Q: What does rev-vdW-DF2 give for the splitting of surface-bound N$_{2}$H$_{4}$ into surface-bound NH$_{2}$NH and H on the rhodium (211) surface already carrying 1.7 cyclopentadienyl ligands per square nanometer (1.78 nm² cell) (remark: this method missed its lab check on clean surfaces' barriers; the search may have missed a lower arrangement of the layer; the clean surface's cell may differ in width)?
A: The change in apparent activation energy relative to the clean surface, both measured from the gas phase is 0.23 eV.

Q: What does r²SCAN give for a Ga atom (bonded to 4 O; 3.45 Å from the defect) at an O vacancy holding two H (charge 0; as two H on metals; the missing O was bonded to 3 Ga; nearest metals Ga at 1.7 Å, Ga at 1.9 Å, Ga at 2.1 Å, Zn at 2.9 Å and Ga at 3.0 Å) in amorphous oxide of Ga and Zn in the atomic ratio 5:1 (remark: not checked against measurements; a learned potential made the glass; with the core hole its sign may differ)?
A: The Ga 1s binding energy shift in the initial-state approximation, relative to the Ga mean in the pristine film is 0.37 eV and the Ga 1s BE shift (initial state only, same atom, defective minus pristine) is -0.15 eV.

Q: What does ωB97M-V//r²SCAN+rVV10 give for the reaction Zr(CO)* + 4 F* → Zr vacancy + ZrF4(CO)(g) at a top Zr atom (originally bonded to 6 F) on amorphous-phase ZrF$_{4}$ (1.39 nm² cell) (remark: not checked against measurements; one site of one small amorphous model)?
A: The desorption energy of the volatile etch product is 2.98 eV.

Q: What does HSE give for Al on Si's site next to Ga on Si's site in alpha-quartz SiO2 (P3221) (charge -1, spin 1/2, about C1 symmetry, nucleus: Al with 4 O at 1.70 to 1.82 Å, part of the defect, 1.82 Å from the atom with the most spin) (remark: the isotropic part lacks core polarization)?
A: The ²⁷Al Fermi contact coupling A$_{iso}$ is -24.7 MHz and the ²⁷Al dipolar hyperfine coupling b (A$_{∥}$ = a$_{iso}$ + 2b) is 1.25 MHz.

Task: estimate the PBEsol on HSE06 geometries result for bismuth substituting for silicon in β-Si$_{3}$N$_{4}$ (charge 0, spin 1/2, about Cs symmetry, nucleus: Si with 4 N at 1.69 to 1.76 Å, 1.69 Å from the atom with the most spin, mean of 2 alike) (remark: this charge is never the stable one).
Answer: ∫(ρ↑ − ρ↓) dV over the atom's Voronoi cell 0.004 electrons

Q: What does r²SCAN give for I migration by the interstitial mechanism in Ni3Al (Pm-3m) (at rest I takes a site of Al and pushes that atom out, at the highest saddle for diffusion in three dimensions, I next to 8 Ni and 4 Al, host Ni displaced off the lattice sites) (remark: run without spin, though r2SCAN would give the crystal moments; rough, from a coarse k-mesh)?
A: The V$_{rel}$ is 34.7 Å³.

Q: What does HISS give for molybdenum in an interstitial position in sapphire (Al$_{2}$O$_{3}$) (net spin 1 μB at charge +1 and 0 μB at charge 0) (remark: such values missed their lab check)?
A: The relaxation energy in charge state +1, from the equilibrium geometry of charge state 0 is 1.16 eV, the Huang-Rhys parameter for charge state +1, from the relaxed geometry of charge state 0 is 13, the ħΩ (charge +1, +1/0 configuration coordinate) is 81 meV, the relaxation energy in charge state 0, from the equilibrium geometry of charge state +1 is 1.15 eV, the Huang-Rhys parameter for charge state 0, from the relaxed geometry of charge state +1 is 13 and the ħΩ (charge 0, +1/0 configuration coordinate) is 80 meV.

Q: What does HSE give for platinum substituting for germanium in ordered GeSe$_{0.75}$S$_{0.25}$ (P$\bar{1}$) (an ordered alloy, on the 2i site with 1 S + 2 Se neighbours at a mean 2.53 Å) (remark: spin-orbit coupling matters here, and is left out; less sure for a partly filled d or f shell; a charge may not be stable)?
A: The (0/1+) level relative to the valence band maximum is 0.11 eV and the (0/1+) level's depth below the conduction band minimum is 1.36 eV.

Task: estimate the optB88-vdW//rev-vdW-DF2 result for the reaction cyclo[CCH2CH2CHCHCH2CH2CH]* → cyclo[CCH2CHCHCHCH2CH2CH]* + H* on Al/Cu-terminated θ-CuAl2(101) (remark: not checked against measurements).
Answer: reaction energy for separately adsorbed reactants and products 0.09 eV

Q: What does rev-vdW-DF2 give for F out-diffusion at the Ni/Si-terminated NiSi(111) surface (axes b < a < c, the most weakly bound atom of an adsorbed layer of 5.2 F atoms/nm² (4 per cell), with the others left on the surface, from its most stable site 2.15 to 4.3 Å deep to that up to 2.15 Å deep) (remark: not checked against measurements)?
A: The overall activation energy (no ZPE) is 0.77 eV and the ZPE(TS) − ZPE(IS) is -0.01 eV.

Task: estimate the LDA result for ZB ZnO containing 25% lithium and 25% aluminum (cation basis) (stress-free, one quasi-random Zn24Li12Al12O48 cell) (remark: not checked against measurements).
Answer: cell length a 4.386 Å

Q: What does GGA-PBEsol give for adsorbed atomic Cu on the (100) surface of TiN (Fm-3m) (unreconstructed, with the step along [010], on the vicinal (501) surface with terraces 10.5 Å wide, one Cu per 8.4 Å of step, with Cu in the terrace's middle, bonded to 1 N of the terrace and 3 Ti of the terrace)?
A: The vertical distance above the unrelaxed terrace plane is 1.93 Å and the shortest Cu-N interatomic distance is 1.97 Å.

Task: estimate the dielectric-dependent range-separated hybrid r²SCAN result for Ni_W–H_ad complex in free-standing monolayer 2H-WS$_{2}$ (remark: such values missed their lab check).
Answer: (0/1+) level relative to the valence band maximum 0.92 eV, (0/1+) level's depth below the conduction band minimum 2.01 eV, ε(+1/0) vs. vacuum -5.51 eV, (1−/0) level relative to the valence band maximum 1.70 eV, (1−/0) level's depth below the conduction band minimum 1.23 eV and ε(0/-1) vs. vacuum -4.73 eV

Task: estimate the DLPNO-CCSD(T)/CBS//B3LYP-D4 plus ωB97M-V/SMD solvation result for aqueous-phase HF attack cleaving the Hf–N linkage of the Hf(OH)$_{3}$-NH$_{2}$ cluster representing an oxidized hafnium nitride surface (3 further explicit waters, etchant at 1 mol/L, a path on which the metal first binds the new group) (remark: this method missed its lab check; the metal has fewer neighbors than in many solids, so may react far more easily than its film; the metal may hold too few waters; ωB97M-V's barriers on metals are below measured ones).
Answer: free energy of activation ΔG$_{act}$ (25 °C, max. rise from reactants or any prior minimum) 54.5 kJ mol⁻¹ and log₁₀(k$_{TST}$/s⁻¹) per bond (25 °C, [etchant] = 1 M) 3.2

Q: What does r²SCAN with HSE06 band edges give for cadmium substituting for yttrium in trigonal YOF (remark: a charge may not be stable; such peaks were too low in GaN; this method missed its lab check on levels)?
A: The luminescence band maximum for radiative capture of an electron by the defect with charge 0 is 4.27 eV.

Q: What does HISS + one-dimensional multiphonon theory with HSE06 coupling give for a complex of the gallium vacancy and aluminum substituting for gallium in wurtzite GaN (net spin 2 μB at charge -1 and 1 μB at charge -2) (remark: from an extrapolated curve; such values missed their lab check badly, and real capture can be far faster)?
A: The electron capture cross-section σ$_{n}$ at 300 K via direct multiphonon emission, defect charge q = -1 before capture is 1.5e-22 cm².

Q: What does LAK ΔSCF on r²SCAN geometries give for an O atom (neighbours In at 2.09 Å (which has 5 O), In at 2.15 Å (6 O), In at 2.18 Å (5 O), In at 2.31 Å (6 O); 2.48 Å from the defect) at an O vacancy (charge +2; the missing O was bonded to 4 In; nearest metals In at 2.1 Å, In at 2.3 Å, In at 2.5 Å, In at 2.6 Å and In at 3.3 Å) in amorphous oxide of In and Zn in the atomic ratio 2:1 (remark: not checked against measurements; a learned potential made the glass; without the cell's charged background, about 0.2 eV higher per unit of positive charge)?
A: The E$_{B}$(O 1s) − ⟨E$_{B}$(O 1s, defect-free film)⟩ is 0.12 eV.

Q: What does optB86b-vdW on r²SCAN geometries give for Pt dissolved in IrSi (Pnma) (rich limits set by the pure elements or spontaneous vacancies, ignoring other compounds) (remark: not checked against measurements)?
A: The Q$_{int}$ (equilibrium, Ir-rich, from the most stable site) is 3.63 eV and the Q$_{int}$ (equilibrium, Si-rich, from the most stable site) is 4.93 eV.

Q: What does r²SCAN+rVV10 give for the reaction Si-N + CH3OH → Si-OCH3 + H-N of one molecule with one Si-N bond in amorphous SiOCN with 11% H (modelled as Si40O40N18C10H14) (at one 1.72 Å bond picked for a low transition state, with the attacked Si bonded to 1 O and 3 N, and the leaving N to 1 H and 2 Si at angles of 116° and 116° to the bond, at the transition state) (remark: the glass is a bond-switching model; the attacked bond doesn't fully break)?
A: The q$_{Bader}$(attacked Si) is 3.15 e, the Bader charge on the leaving N atom is -1.87 e, the Bader charge of the oxygen from the molecule is -1.31 e and the AIM charge on the hydrogen atom being transferred is 0.59 e.

Q: What does r²SCAN give for vacancy-assisted molybdenum migration in TiAl$_{3}$ (I4/mmm) (starting from Mo on Al's site and a vacancy of Al, whose lowest pair has Mo moved to Ti's site) (remark: not checked against measurements; a lower, disordered structure isn't counted; an upper bound; activation energies built on it missed their lab check)?
A: The migration energy in the (001) plane is 1.91 eV, the upper bound on the migration barrier for three-dimensional diffusion is 2.27 eV and the peak energy of the highest impurity–vacancy exchange step, measured from the most strongly bound impurity–vacancy pair is 1.47 eV.

Task: estimate the RPBE//rev-vdW-DF2 result for the loss of one H atom from adsorbed N$_{2}$H$_{4}$ to the Mo(110) surface, leaving NH$_{2}$NH* and H*, at an iodine precoverage of 6.2 atoms per nm² (1.12 nm² cell).
Answer: forward activation barrier from the adsorbed reactant 0.85 eV, reverse activation barrier from the separately adsorbed products 1.70 eV and change in apparent activation energy relative to the clean surface, both measured from the gas phase 1.08 eV

Q: What does HSE06-D3(BJ)//r²SCAN+rVV10 with a ωB97M-V cluster correction give for the etch step (*O)(*Si)(*SiF)SiF + HF(g) → (*O)(*Si)SiF2 + *SiHF (HF breaking the Si-Si dimer bond; O inserted in one of its back bonds) on Si(100)-(2×1), with one F on each dimer atom (1.18 nm² cell) (remark: not checked against measurements)?
A: The energy of adsorption before reaction (negative = favourable) is -0.38 eV.

Q: What does HSE give for a Ga dangling bond with three N back-bonds and added OH near the Si$_{3}$N$_{4}$ interface on the polar faces of Al$_{0.25}$Ga$_{0.75}$N (0.6 Å into the Al0.25Ga0.75N from interface 1, the metal face, (0001), of Al0.25Ga0.75N against Si3N4) (remark: one site in one model; shallow levels aren't counted; a lower structure may be missing; the passivant also bonds to other atoms; the carrier is trapped on other atoms nearby; its depth differs with its charge)?
A: The preferred charge state in the p-type limit (Fermi level at the Al$_{0.25}$Ga$_{0.75}$N VBM) is 2 e and the charge state with the lowest formation energy for E$_{F}$ at the CBM of Al$_{0.25}$Ga$_{0.75}$N is 0.00 e.

Task: estimate the HSE06 on r²SCAN geometries (VASP) result for substitutional Y solute on the B site at a coherent (111) twin boundary in BAs (F$\bar{4}$3m) (a rotation twin, charge 0, relative to its site in the bulk) (remark: not checked against measurements).
Answer: E$_{site}$ (hexagonal stacking, 1.1 Å from the fault midplane toward the anion face) 0.037 eV and site energy at 1.7 Å from the fault center toward the cation face (cubic stacking) -0.214 eV